Simulation summary

Formula, Space group, System, Theory, Remark, Workfunction [eV]
Ir₃Ti₂Ca (110) surface, P4/mmm, 8.6 Å thick film, r2SCAN+SOC, -, 3.95
LaZnAl, Imm2, "(100) surface, 9.2 Å film", r2SCAN, -, 3.40
Ga₆NiCo₅ (010) surface, Cmmm, 12.0 Å thick film, r2SCAN, doubtful, 4.64
Zr₆CO₂ (101̄0) surface, P3̄1m, 14.6 Å thick film, HSE06, -, 3.04
Nb₂Ta₂Ti (100) surface, C2/m, 13.4 Å thick film, HSE06, -, 3.78
GaYI, P3̄m1, "2D sheet, 2-layer slab", optB88-vdW, -, 4.06
Sc2RuCo, P4/mmm, "(110) surface, 6.6 Å film", HSE06, -, 4.12
AlCu₄ (101) surface, I4/m, 9.2 Å thick film, rev-vdW-DF2, -, 4.64